Calculated properties

reaction Ni(tmeda)Cl2* → Ni(tmeda)Cl* + Cl* on Al/Ni-terminated NiAl(110), tmeda: tetramethylethylenediamine
functional: optB88-vdW//rev-vdW-DF2
remark: this method puts whole depositions too far uphill
surface reaction energy ΔE, each adsorbate in its own cell: -0.89 eV

a-InGaZnO<sub>4</sub> (cooling rate 270 K/ps), H atom (of a hydroxyl; nearest O at 0.970 and 2.08 Å; its O has In at 2.14 Å (which has 6 O), In at 2.45 Å (6 O)) at interstitial H (charge -1; as a hydroxyl; nearest metals Zn at 2.5 Å, In at 2.7 Å, Ga at 2.9 Å, In at 3.0 Å and In at 3.0 Å)
functional: HSE06 on r²SCAN geometries
remark: such values missed their lab check, which had only other elements; a learned potential made the glass; it may ionize in a larger cell; metals trap two of the electrons, and in HSE06 such forms are almost never as stable as charge +1
nuclear quadrupole coupling constant C_Q of ²H: 0.283 MHz
asymmetry parameter η of the electric field gradient tensor: 0.03

sigma-5 (310)[001] symmetric tilt grain boundary in fcc Cu with Se impurity, one solute atom per 0.81 nm²
functional: PBEsol
remark: only its sign in r2SCAN was checked against measurements
Rice-Wang change in work of separation per solute atom, solute at its most stable site on either fracture surface (negative if embrittling): -1.82 eV

MgO [Fm-3m], vacancy of Mg next to a vacancy of Mg, in its lowest form at each charge
functional: HSE06
remark: not checked against measurements
relaxation volume of the defect with charge -2, electron chemical potential at the VBM: 7.1 Å3
V<sub>rel</sub> (q = -2, E<sub>F</sub> = CBM): -13.5 Å3

monoclinic HfO<sub>2</sub> [P2<sub>1</sub>/c, monoclinic], Ni<sub>i</sub> center, charge +1, spin 1/2, about Ci symmetry, nucleus: Hf with 7 O at 2.03 to 2.28 Å, 4.72 Å from the atom with the most spin, mean of 2 alike
functional: HSE06
spin density integrated over the atom's Voronoi cell: -0.001 electrons
d-orbital spin population in the atom's PAW sphere: -0.001 electrons

decomposition of surface-bound SiF<sub>2</sub>N(CH<sub>3</sub>)<sub>2</sub> to surface-bound N(CH<sub>3</sub>)<sub>2</sub> and SiF<sub>2</sub> on silicon-terminated C54-TiSi<sub>2</sub>(111)
functional: harmonic transition-state theory on RPBE//rev-vdW-DF2
log10 of the forward rate constant in s⁻¹ at 200 °C: 6.8
log10 of the forward rate constant in s⁻¹ at 300 °C: 8.1
log10 of the forward rate constant in s⁻¹ at 400 °C: 9.0
log₁₀(k_−1/s⁻¹), reverse step, per site with θ = 1 for each reacting adsorbate, T = 300 °C: 12.7

gaseous acnac, name: the neutral radical of the 4-methylamino-3-penten-2-onato ligand
functional: ωB97X-D3(BJ)
lowest net Hirshfeld charge on any CH<sub>3</sub> fragment: 0.04 e
Hirshfeld charge of the most positive CH<sub>3</sub> group: 0.09 e
Hirshfeld charge on N: -0.18 e
algebraically smallest Hirshfeld (stockholder) charge on an individual C atom not attached to H: 0.06 e
max. Hirshfeld charge per C atom bearing no H: 0.13 e
Hirshfeld partial charge on the CH unit: 0.05 e

non-crystalline SiO<sub>2</sub> carrying 4.1 Si-CH<sub>3</sub> moieties per nm², etch step (*O)3Si(CH3) + HF(g) + HF(g) → (*O)3SiF + CH4(g) + HF(g) (HF replacing CH3, with a second HF as the proton's relay), at the Si that starts bonded to O at 1.62, O at 1.64, O at 1.67 and C at 1.85 Å, whose 1.85 Å bond breaks, 1.45 nm² cell
functional: r²SCAN+rVV10
remark: one patch of a glass that a learned potential made; one site of one small amorphous model
ΔZPE‡ (relative to the adsorbed state): -0.12 eV
ΔE<sub>ZPE</sub> of the transition state vs. separated reactants: 0.03 eV
zero-point energy correction to the co-adsorption energy of the two reactant molecules: 0.15 eV

Ge-doped polar orthorhombic Hf<sub>0.5</sub>Zr<sub>0.5</sub>O<sub>2</sub> (Pca2₁) with Ge on 6.25% of cation sites, (001) film at -1% biaxial strain, one quasi-random Hf15Zr15Ge2O64 cell, uniform polarization reversal through the tetragonal structure
functional: PBEsol
remark: the same calculation in r2SCAN+rVV10 missed its lab check; real films switch at far lower fields
intrinsic switching field from the maximum slope of the energy path, forward: 8.8 MV/cm
E<sub>c</sub>,int from the path's maximum slope, backward direction: 10.2 MV/cm

ZrO<sub>2</sub> in the tetragonal P42/nmc phase with 6.25% carbon substitution on the cation sublattice, stress-free, one quasi-random Zr30C2O64 cell
functional: PBEsol
remark: the same calculation in r2SCAN+rVV10 missed its lab check; the tetragonal cell is distorted, and is tetragonal only on average
ΔE relative to the polar Pca2_1 phase: 9.4 meV per formula unit

2H-AlN, As<sub>Al</sub> center, in its lowest form at each charge
functional: r2SCAN
remark: not checked against measurements
algebraically smallest eigenvalue of P<sub>ij</sub>, the elastic dipole tensor, in the 0 charge state (positive if the crystal expands): 5.6 eV
second-largest principal component of the elastic dipole tensor for charge state 0 (positive if the defect expands the lattice): 5.6 eV
largest eigenvalue of the defect force-dipole tensor at charge 0 (positive when the defect expands the lattice): 16.8 eV

amorphous Al<sub>2</sub>O<sub>3</sub> bearing 7.2 OH groups per square nanometer, I atom (bonded to Ti) of intact adsorbed TiI4, coverage 0.90 per nm²
functional: HSE06 ΔSCF on r²SCAN+rVV10 geometries
remark: not checked against measurements; one small patch, and a learned potential made the glass; the surface is metastable, as it has a lower form; partly dissociated, with a bond stretched by over 18%; a bond of the surface opens
core-level I 3d5/2 binding-energy shift (relative to I bonded to Ti in gaseous titanium tetraiodide): -2.79 eV

the reaction SiH2SiH2* → 2 SiH2* on Ni/Si-terminated NiSi(111)
functional: optB88-vdW//rev-vdW-DF2
remark: not checked against measurements
surface reaction energy ΔE, each adsorbate in its own cell: -0.15 eV

amorphous In-Ga-Zn oxide (In:Ga:Zn = 2:1:1), O atom (bonded to 2 In and 1 Ga; 3.74 Å from the defect) at interstitial H (charge -1; as H on metal; nearest metals In at 1.8 Å, In at 1.9 Å, Ga at 2.8 Å, In at 3.4 Å and Ga at 3.5 Å)
functional: HSE06 on r²SCAN geometries
remark: such values missed their lab check; a learned potential made the glass; usually not the lowest form at this charge
¹⁷O QCC (C_Q): 4.63 MHz

MoO2Cl2 adsorbed on bare RuAl(110), coverage 1.00 per nm², intact
functional: r²SCAN+rVV10
remark: partly dissociated, with a bond stretched by over 18%; at best metastable, as a reacted form is lower in r2SCAN+rVV10
surface distortion energy: 0.59 eV
adsorbate deformation energy: 5.01 eV
interaction energy between the deformed adsorbate and the deformed surface: -8.85 eV
nonlocal dispersion contribution to the adsorption energy: -0.61 eV
ΔZPE of adsorption: 0.01 eV
highest harmonic vibrational frequency of the adsorbate: 989 cm-1

wurtzite Al<sub>0.67</sub>Sc<sub>0.33</sub>N doped with 8.33% In on the cation sites, stress-free, one quasi-random Al28Sc16In4N48 cell, lowest unconstrained path found for polarization reversal in 48 formula units
functional: r²SCAN+rVV10
remark: not checked against measurements
polarization reversal barrier: 67.4 meV per formula unit

adsorbed AlCl₃ on bare Rh(111), non-dissociative adsorption, θ = 1.01 nm⁻²
functional: r²SCAN+rVV10
remark: this method missed its lab check; counts from the monomer, though the vapour can be largely dimers; at best metastable, as a reacted form is lower in r2SCAN+rVV10
ΔE<sub>ads</sub> (negative means binding): -2.51 eV

gaseous CH3CH2OH, 10 Pa in 100 Pa of N2
functional: unimolecular rate theory on ωB97M(2)//PBE0-D3(BJ)
remark: the same calculation in ωB97M-V missed its lab check on main-group rates
common logarithm of the total one-step unimolecular decomposition rate constant, in s⁻¹, at 100 °C: -25.1
common logarithm of the total one-step unimolecular decomposition rate constant, in s⁻¹, at 200 °C: -16.9
common logarithm of the total one-step unimolecular decomposition rate constant, in s⁻¹, at 300 °C: -11.6
common logarithm of the total one-step unimolecular decomposition rate constant, in s⁻¹, at 400 °C: -7.8
temperature at which the overall one-step unimolecular dissociation rate reaches 0.01 s⁻¹: 645 °C

O<sub>3</sub> adsorption on isolated single-layer h-BN without a substrate, coverage 0.74 per nm², intact
functional: r²SCAN+rVV10
net Bader charge of the adsorbate: -0.08 e
E<sub>vac</sub>(after adsorption) − E<sub>vac</sub>(before adsorption): 0.05 eV

the N-terminated rock-salt TaN(111) / C11b MoSi2(110) junction, listed from the bottom up, matched at 7:3 surface cells, strained by up to 2.6%, each crystal's close-packed rows turned from the last one's by 19°
functional: LAK + Landauer transport
remark: the same calculation in r2SCAN missed its lab check on sharp joins of pure metals; an idealized interface; sensitive to the cell, as the crystal has few channels
specific resistance (resistance × area): 27.7 fΩ m²
mean electron reflection coefficient for incidence from the bottom TaN layer: 98.2 %
⟨R⟩ from the top MoSi<sub>2</sub> side: 71.2 %
specific Landauer conductance (per unit area): 0.03053 ×10¹⁵ S/m²

SiCl<sub>3</sub>N(CH<sub>3</sub>)<sub>2</sub>* → SiCl<sub>2</sub>N(CH<sub>3</sub>)<sub>2</sub>* + Cl* on the Si-terminated tetragonal MoSi<sub>2</sub>(112) surface
functional: rev-vdW-DF2
remark: this method missed its lab check; the saddle is mainly another motion than the bond's breaking
barrier height from the adsorbed reactant to the transition state: 0.65 eV
transition-state energy referenced to the vapor-phase reactant: -0.31 eV

Ru(0001), with a quarter layer of O in hcp hollows (2×2), I atom (bonded to 3 Ru of the surface; one of 3 alike) of reacted SiI4 (split into ISi (on O and Ru) and 3 × I (on Ru)), coverage 0.99 per nm²
functional: r²SCAN+rVV10
remark: other products may be lower
closest I–Ru contact distance to the surface: 2.70 angstrom
largest I(adsorbate)–Ru(surface) bond distance: 2.84 angstrom
height h above the top non-H atom of the adsorbate-free slab: 1.1 angstrom

diamond cubic Si [Fd-3m], Bi on Si's site, charge +1
functional: r²SCAN + T-matrix
remark: not checked against measurements
phonon frequency at the scattering resonance: 2.0 THz

gaseous MnH(CO)3, name: tricarbonylhydridomanganese
functional: CCSD(T)//ωB97X-D3(BJ)
remark: not checked against measurements; a large triples correction; a ground state's spin is unsure; spin-contaminated
ionization energy (adiabatic): 6.83 eV

overall ALD reaction Mo(CH<sub>2</sub>CHCHCH<sub>2</sub>)<sub>3</sub>(g) + 12 O<sub>2</sub>(g) → Mo(s) + 12 CO<sub>2</sub>(g) + 9 H<sub>2</sub>(g)
functional: ωB97M(2) with measured sublimation enthalpies
remark: the same calculation in ωB97M-V missed its lab check
ΔH_298K for the reaction: -51.46 eV

initially bare CoSi2(111), ending in a Si-Co-Si trilayer, after adsorbing 3.6 H per nm², removal of one surface atom as Co(g), 1.10 nm² cell
functional: RPBE//r²SCAN+rVV10
remark: not checked against measurements; an upper bound
energy required for removal at the least strongly held site found, any ligands being taken from the surface: 6.00 eV

SiGe (F-43m) with Sb replacing 3.12% of the Si atoms (7.3×10²⁰ cm⁻³), ordered alloy, periodic array of neutral dopants, at the undoped r2SCAN lattice, no spin-orbit coupling
functional: TASK on r²SCAN geometries
remark: not checked against measurements
Fermi-surface band velocity as a fraction of the undoped band's, corrected for folding by the dopant superlattice: 0.98
spectral weight retained by the unfolded band at E<sub>F</sub>: 90 %
Sb contribution to the band at the Fermi level: 5.8 %
site-projected band weight at the Fermi surface (replaced atom, before doping): 1.5 %

bare β-Si3N4(0001), etch step CH2F2(g) → CH2F (on 1 N) + F (on 1 Si) (CH2F2 breaking its C-F bond), 1.50 nm² cell
functional: r²SCAN+rVV10
remark: the surface is metastable, as it has a lower form; charges from the smooth valence density
Bader charge of the reacting Si atom at the transition state: 3.11 e
Bader charge of the reacting N atom at the transition state: -2.13 e
Bader charge of the reacting C atom at the transition state: 0.65 e
Bader charge of the reacting F atom at the transition state: -0.84 e

SiH2Cl2 adsorbed on a free monolayer of WS2, coverage 0.72 per nm², intact
functional: ωB97M-V//r²SCAN+rVV10
remark: not checked against measurements
ΔE<sub>ads</sub> (negative means binding): -0.40 eV

amorphous Ga-Zn mixed oxide with a molar Ga-to-Zn ratio of 2:1, O atom (bonded to 2 Ga and 2 Zn at 1.90 to 2.16 Å), defect-free, quenched sample 1
functional: HSE06 on r²SCAN geometries
remark: such values missed their lab check; a learned potential made the glass
¹⁷O QCC (C_Q): 4.26 MHz

180° domain wall on the (110) plane in tetragonal BaTiO<sub>3</sub>, at -2.5% biaxial strain across the polar axis
functional: HSE06 on r²SCAN+rVV10 geometries
remark: not checked against measurements; may not be converged with the cell's length
domain-wall migration barrier per unit area: 110.2 mJ/m²

Cu in place of one Ir atom 0.8 Å below the Si-terminated IrSi(011) surface, axes b < a < c
functional: rev-vdW-DF2
remark: this method missed its lab check on pure metals
reaction energy ΔE for host + Cu(s) → Cu-substituted host + Ir(s): 0.44 eV
E<sub>seg</sub> (vs. equivalent site 3.5 Å deep, negative when this site is preferred): -0.22 eV